ScAl$_{3}$Se$_{4}$Te$_{2}$ [C2] was studied in r²SCAN, where its cell volume per atom equals 24.8 A^3/atom. Within r²SCAN, W2MoVO8 [Cmm2] is found to have a cell volume per atom of 10.7 A^3/atom. AgAlSiTe$_{3}$Se [P1] was studied in r²SCAN, where its cell volume per atom equals 29.6 A^3/atom. Within MACE-MPA-0 (machine-learned potential), Ta3Ni4 [I4/mmm] is found to have a cell volume per atom of 14.0 A^3/atom. Y$_{2}$Sc$_{2}$Sb$_{3}$Te [Cmmm] was studied in PBEsol, where its cell volume per atom equals 26.7 A^3/atom. NaPrO$_{2}$ [I4$_{1}$/amd] was studied in PET-OMat-S (machine-learned potential), where its cell volume per atom equals 16.2 A^3/atom. V$_{3}$SiGe$_{5}$ [C2] was studied in PET-OMat-S (machine-learned potential), where its cell volume per atom equals 14.5 A^3/atom. Within HSE06, ordered Hf$_{0.5}$Ti$_{1.5}$Pd$_{2}$InSb [C2] is found to have a cell volume per atom of 19.8 A^3/atom. CsKCa2Bi2 [P4mm] was studied in HSE06, where its cell volume per atom equals 43.7 A^3/atom. Within PBEsol, MnCoGe [P$\bar{6}$2m] is found to have a cell volume per atom of 12.5 A^3/atom. ordered W$_{0.25}$Mo$_{0.75}$SeTe [Cm] was studied in HSE06+D3, where its cell volume per atom equals 22.3 A^3/atom. SrCo$_{2}$N$_{2}$ [I4/mcm] was studied in vdW-DF3-opt1, where its cell volume per atom equals 14.7 A^3/atom.